Computed values

crystal	space group	system	functional	remark	result
Ti(0001) (clean surface)	-	surface Ti atom (bonded to H and 9 Ti; 0.1 Å below the adsorbate-free surface's top heavy atom) beside reacted HCOOH (split into CHO2 (on Ti) and H (on Ti)), coverage 0.84 per nm²	PBEsol ΔSCF on r2SCAN+rVV10 geometries	its lab check passed, but had no case like this; other products may be lower	BE(Ti 2p3/2) relative to the Fermi edge with single-line experimental calibration 453.56 eV; Ti 2p3/2 relative binding energy (substrate line set to zero) -0.18 eV
Ru(CH3NC(CH3)NCH2)/RuAl(110) (Al/Ru termination)	-	-	r2SCAN+rVV10//rev-vdW-DF2	the same calculation in rev-vdW-DF2 missed its lab check; the slab's lower magnetic state isn't used	energy of formation from Ru(s), CH4(g), NH3(g) and H2(g) 4.84 eV
aqueous reaction with reactants Si(OH)(CH3)2(OSiH3) and H2O2 and products Si(OH)(CH3)2(OOH) and SiH3(OH)	-	undissociated molecules at 1 mol/L in pure water, no explicit solvent	DLPNO-CCSD(T)/CBS//B3LYP-D4 plus ωB97M-V/SMD solvation	checked against only a few measurements	Gibbs free energy of reaction at 25 °C 23.7 kJ/mol
reaction MoBr* + H* → Mo* + HBr* on Mo/Si-terminated tetragonal MoSi2(110)	-	-	harmonic transition-state theory on r2SCAN+rVV10//rev-vdW-DF2	the same calculation in rev-vdW-DF2 missed its lab check on barriers; a lower path, on which other bonds change too, may exist	log10(k_f/s⁻¹) at 200 °C, per site at unit coverages -10.6; log10(k_f/s⁻¹) at 300 °C, per site at unit coverages -6.5; log10(k_f/s⁻¹) at 400 °C, per site at unit coverages -3.6; log10 of the reverse rate constant in s⁻¹ at 300 °C, per site at unit coverages 11.2
monoclinic-phase HfO2(010) between two Pt(111) electrodes	-	Pt atom (bonded to 1 O at 2.00 Å and 9 Pt at 2.70 to 2.96 Å; bonded to the added O; in the electrode's outer plane) at interstitial O (1.9 Å into the monoclinic HfO2(010) from the electrode's outer plane) in a stack	LAK ΔSCF on r2SCAN geometries	atoms' shifts narrowly missed their lab check; one small model of the interface	Pt 4f core-level shift (CLS) referenced to the mean binding energy within the electrode in the absence of the defect 0.54 eV
zinc-blende GaAs	F-43m	N_As-Ga_As pair, charge -1, spin 1/2, about C1 symmetry, nucleus: As with 4 Ga at 2.45 to 2.50 Å, 4.0 Å from the atom with the most spin	DD-PBE0 on HSE06 geometries	-	⁷⁵As NQCC -15.5 MHz; Voronoi spin population of the atom 0.051 electrons
InP	F-43m	In vacancy at the P core of the 30° Shockley partial, Burgers vector 1/6⟨112⟩, line along ⟨110⟩, glide plane (111), core structure: glide set, with its core atoms paired along the line, one defect per 16.7 Å of line	HSE06 on r2SCAN geometries	not checked against measurements; includes the potential of a charged line, which depends on the cell; a neighbour fills the vacancy at the core or in the bulk	(+1/-1) transition level above the bulk valence band maximum for the defect at the dislocation core 0.78 eV
bare α-quartz SiO2(0001), closed by siloxane bridges	-	reaction Hf(NEtMe)4 → Hf(NEtMe)3* + NEtMe* (dissociative adsorption), 1.44 nm² cell	r2SCAN+rVV10	this method missed its lab check on barriers; another bond may react more easily; may be largely strain	backward reaction barrier 0.02 eV
fluorine-terminated m-HfO2(-111) with a F surface density of 18.3 nm⁻²	-	ligand transfer F* + Ga(CH3)3 → CH3* + GaF(CH3)2, which hands CH3 to a top Hf atom (originally bonded to 5 F and 3 O), 1.31 nm² cell	HSE06-D3(BJ)//r2SCAN+rVV10	r2SCAN+rVV10 missed its lab check on barriers; a lower path may exist; a more strongly bound state lies off this path; the starting site has a lower form; the surface is metastable, as it has a lower form	overall activation barrier including product desorption (maximum energy increase from any state to a subsequent one) 1.57 eV
In-Ga-Zn oxide (amorphous, 10:1:1 metal atomic ratio)	-	O atom (bonded to 4 In at 2.09 to 2.30 Å) (the higher in coupling of 2 such), defect-free, quenched sample 6	HSE06 on r2SCAN geometries	such values missed their lab check; a learned potential made the glass	¹⁷O quadrupole coupling constant (C_Q) 3.02 MHz
the aqueous cleavage of the Ge-Si bond of GeH2(SiH3)-SiH3 (a cluster model of SiGe) by water	-	4 further explicit waters, in pure water, direct path with no adduct	PBE0-D3(BJ)/SMD//B3LYP-D4	this method missed its lab check	Gibbs free energy of association of the separated reactants into the reactant complex at 25 °C 24.5 kJ/mol; relative Gibbs energy ΔG of the intermediate (bond cleaved, incoming group bound to the central atom, 25 °C, separated reactants as zero) 188.9 kJ/mol; relative free energy of the product complex (PC) at 25 °C, with the sum of the isolated reactants set to zero 43.8 kJ/mol
reaction of TiCl3I with HI to form TiCl2I2 and HCl in the gas phase	-	-	transition-state theory with Eckart tunneling on PBE0-D3(BJ)//ωB97X-D3(BJ)	the same calculation in ωB97M-V missed its lab check on rates	common logarithm of the high-pressure limiting rate coefficient in cm³ molecule⁻¹ s⁻¹ at 100 °C -20.4; common logarithm of the high-pressure limiting rate coefficient in cm³ molecule⁻¹ s⁻¹ at 200 °C -18.9; common logarithm of the high-pressure limiting rate coefficient in cm³ molecule⁻¹ s⁻¹ at 300 °C -17.8; common logarithm of the high-pressure limiting rate coefficient in cm³ molecule⁻¹ s⁻¹ at 400 °C -17.0
tetragonal (P42/nmc) Hf0.75Zr0.25O2 with Ga on 6.25% of the cation sites and compensating vacancies on 1.56% of the O sites	-	stress-free, one quasi-random Hf23Zr7Ga2O63 cell	DFT (PBEsol)	not checked against measurements; the tetragonal cell is distorted, and is tetragonal only on average	shortest edge length of the pseudo-cubic unit cell 5.057 Å; intermediate pseudo-cubic cell parameter 5.074 Å; pseudocubic long-axis length 5.172 Å
hydroxylated wurtzite ZnO(0001), with 5.6 bridging OH per nm²	-	F atom (bonded to Si; one of 4 alike) of intact adsorbed SiF4, coverage 0.92 per nm²	PBEsol ΔSCF on r2SCAN+rVV10 geometries	its lab check passed, but had no case like this; the slab has an unscreened polarization field; the slab's own field lowers the top's lines by roughly 0.2 eV against the substrate's; a bond of the surface opens	binding energy E_b of the fluorine 1s level with respect to the vacuum level of the surface without adsorbates (calibrated to one measured line) 689.92 eV
bare (10-10) β-Si3N4	-	O atom (in C2H3O2; bonded to C, and to Si of the surface; one of 2 alike) of reacted acetic acid (split into C2H3O2 (on Si) and H (on N)), coverage 0.76 per nm²	r2SCAN on r2SCAN+rVV10 geometries	other products may be lower	atoms-in-molecules (AIM) charge on O in the ground state -1.35 e
the reaction AlCpI* → AlI* + (Cp)* on Al/Ir-terminated IrAl(110)	-	-	harmonic transition-state theory on r2SCAN+rVV10//rev-vdW-DF2	the same calculation in rev-vdW-DF2 missed its lab check on barriers; an adsorbate's ring lies on the surface, and has nearly left its metal; DFT didn't follow the whole path	log10 of the rate constant of the forward reaction in s⁻¹ at 200 °C 3.3; log10 of the rate constant of the forward reaction in s⁻¹ at 300 °C 5.3; log10 of the rate constant of the forward reaction in s⁻¹ at 400 °C 6.7